Computed values

DyNi4Au in F-43m, recoil-free γ-ray resonance absorption by gold-197 / r2SCAN / quadrupole splitting (QS) at the Au site: 0.00 mm/s
Au2AgGe in Fm-3m, recoil-free γ-ray resonance absorption by gold-197 / r2SCAN / quadrupole splitting (QS) at the Au site: 0.00 mm/s
Sr4Au in Pm-3m, recoil-free γ-ray resonance absorption by gold-197 / r2SCAN / quadrupole splitting (QS) at the Au site: 0.00 mm/s
Ca2AuSn in Fm-3m, recoil-free γ-ray resonance absorption by gold-197 / r2SCAN / quadrupole splitting (QS) at the Au site: 0.00 mm/s
Zr6AuIn in Pm-3, recoil-free γ-ray resonance absorption by gold-197 / r2SCAN / quadrupole splitting (QS) at the Au site: 0.00 mm/s
Co2AuTe4 in Fd-3m, recoil-free γ-ray resonance absorption by gold-197 / r2SCAN / quadrupole splitting (QS) at the Au site: 0.00 mm/s
Sr2Ca6RhAu in Fm-3m, recoil-free γ-ray resonance absorption by gold-197 / r2SCAN / quadrupole splitting (QS) at the Au site: 0.00 mm/s
Y12Co6Au in Im-3, recoil-free γ-ray resonance absorption by gold-197 / r2SCAN / quadrupole splitting (QS) at the Au site: 0.00 mm/s
ScMgRhAu in F-43m, recoil-free γ-ray resonance absorption by gold-197 / r2SCAN / quadrupole splitting (QS) at the Au site: 0.00 mm/s
TaCo4Au in F-43m, recoil-free γ-ray resonance absorption by gold-197 / r2SCAN / quadrupole splitting (QS) at the Au site: 0.00 mm/s
TiAu2Zn in Fm-3m, 197Au Mössbauer spectrum / r2SCAN / quadrupole splitting (QS) at the Au site: 0.00 mm/s
Mn2AuS4 in Fd-3m, recoil-free γ-ray resonance absorption by gold-197 / r2SCAN / quadrupole splitting (QS) at the Au site: 0.00 mm/s